Calculations on BiSb3SSeTe4 (Cm) with LDA (remark: doubtful: it includes the strain energy of another functional's geometry) yield a Sb4SSeTe4–Bi4SSeTe4 mixing energy (Cm endmembers as reference) of 4.165 meV/atom.
Calculations on Bi2Sb2SSeTe4 (Cm) with PBEsol+D3(BJ) yield a Sb4SSeTe4–Bi4SSeTe4 mixing energy (Cm endmembers as reference) of -0.843 meV/atom.